First-principles data

According to HSE06, orthorhombic MgSiN2 (Pna21) (carriers: electrons) has an effective mass m* of electrons along the axis of smallest mass from the HSE06 hybrid functional of 0.36 m_0, an effective mass m* of electrons along the axis of largest mass from the HSE06 hybrid functional of 0.38 m_0, an assured HSE06 electron DOS effective mass of 0.36 m_0, a Nv*K* (electrons, HSE06) of 1, an assured HSE06 conduction-band complexity factor of 1 and a smallest HSE06-calculated vertical energy difference between the electron band and the next band near the CB edge of 1.07 eV.